{"compound": "monoclinic hafnium(IV) oxide", "system": "B substitutional on Hf (B_Hf), charge -1, B relaxed off the site, like an interstitial beside a vacancy", "method": "r²SCAN", "distance from B to Hf (the nearest Hf among the neighbors of B and of its starting site) [Å]": 2.54, "stretching force constant between B and Hf (the nearest Hf among the neighbors of B and of its starting site) [eV/Å²]": 7.8, "distance from B to O (the 4th nearest O among the neighbors of B and of its starting site) [Å]": 3.09, "stretching force constant between B and O (the 4th nearest O among the neighbors of B and of its starting site) [eV/Å²]": -0.9, "distance from B to O (the 5th nearest O among the neighbors of B and of its starting site) [Å]": 3.21, "stretching force constant between B and O (the 5th nearest O among the neighbors of B and of its starting site) [eV/Å²]": -0.9}